Simulation summary

formula; space group; system; functional; remark; result; lab value
cubic Au3La3Sb4; #220; -; r2SCAN+rVV10; -; magnetic moment 0.00 μB per atom; -
cubic Cr2Ca3Si3O12; #230; -; r2SCAN+U; -; "density 3.84 g/cm³; energy above competing phases -31 meV/atom"; density = 3.85 g/cm³ (uvarovite, specific gravity)
rhombohedral Al2Ni18Fe3B6; #166; (0001) surface; r²SCAN; -; adsorption energy of whole H2O in r2SCAN -0.64 eV; -
monoclinic CoFeSi2; #4; (1 0 0) surface; r²SCAN; on (100), with the saddle 0.55 eV below the gas; barrier to splitting gaseous H2 in r2SCAN 0 eV; -